Simulation summary

We ran DFT-HSE06 on a (001) slab of Ca4PdIn (C2/c, monoclinic) (11.2 Å film) and found that its work function is 2.94 eV.
We ran rVV10 on a neutral S vacancy (site 8 of 9) in Hf3Zr2S9Se (P3m1) (45-atom cell) (remark: doubtful) and found that its net spin moment of the cell is 0.149 μB and its largest spin moment on one atom is 0.022 μB.
We ran DFT-r2SCAN on a neutral vacant Ti site in WTiO4 (P2_1, monoclinic) (24-atom cell) and found that its mean outward shift of the defect site's first shell of neighbours is 0.186 Å and its largest shift of a host atom is 0.334 Å.
When the (101) surface of Sr5Au4Ge (P4/mmm) (11.0 Å film) is calculated with mTASK (remark: doubtful), the density of states within about 0.2 eV of the Fermi level is 0.518 states/eV per atom.